cotunnite-type SrCl2 (Pnma) | HSE06 | computed VBM–CBM gap 6.7 eV [experiment: SrCl2 (Fm-3m): band gap 7.5 eV]
rhombohedral LaOF | HSE06 | computed VBM–CBM gap 5.9 eV
AgBaN (I4/mmm, #139) | r2SCAN+rVV10 | computed VBM–CBM gap 0.0 eV
perovskite SrHfS3 (Pnma, #62) | r2SCAN+rVV10 | computed VBM–CBM gap 1.8 eV
La2YIr3Sn3 (Amm2, #38) | PBE | computed VBM–CBM gap 0.0 eV
As2O3 (Pna21, #33) | r2SCAN | computed VBM–CBM gap 4.1 eV [experiment: As2O3 (phase not stated): band gap 4.0 eV]
epsilon1-Cu3Ge (Pmmn, #59) | r2SCAN | computed VBM–CBM gap 0.0 eV
Tl2Ge2S3 (R-3m, #166) | r2SCAN+rVV10 | computed VBM–CBM gap 0.0 eV
Ca4Co2Al4Si9 (P-3m1) | r2SCAN | computed VBM–CBM gap 0.0 eV
RbPd2P2 (I4/mmm) | r2SCAN | computed VBM–CBM gap 0.0 eV
PrZr2F11 (Ibam, #72) | HSE06 (remark: 4f levels left out) | computed VBM–CBM gap 8.3 eV
Na5InO4 (Pmmn, #59) | HSE06 | computed VBM–CBM gap 3.3 eV
TiRe2Os3C2 (P-6m2) | PBEsol | computed VBM–CBM gap 0.0 eV
Rb2AgSbCl6 (P21/c, #14) | r2SCAN+rVV10 | computed VBM–CBM gap 1.9 eV
Ga3AlSbAs3 (P63mc) | HSE06 | computed VBM–CBM gap 1.4 eV
TbCoGa5 (P4/mmm, #123) | r2SCAN (remark: 4f levels left out) | computed VBM–CBM gap 0.0 eV